{"compound": "monoclinic HfO2", "space_group": "P21/c", "system": "Co on Hf's site, net spin 4 μB at charge +1 and 5 μB at charge 0, in a metastable form at charge +1", "method": "HSE06", "remark": "the same atoms are lower as another defect; may be a broken-symmetry spin state; such energies were too low in their lab check", "classical (Franck-Condon) emission energy for radiative electron capture at charge +1 [eV]": 4.20}
{"compound": "quartz (O₂Si)", "space_group": "P3₂21", "system": "P(O), spin state with total moment 1 μB for defect charge 0 and 0 μB for defect charge -1", "method": "r2SCAN", "remark": "such energies were too low in their lab check", "classical (Franck-Condon) emission energy for radiative electron capture at charge 0 [eV]": 1.57, "E_opt (vertical), electron photoionization to the conduction band from charge -1 [eV]": 3.52, "vertical emission energy for radiative hole capture at charge state -1 [eV]": 3.08, "E_opt (vertical), hole photoionization to the valence band from charge 0 [eV]": 5.04}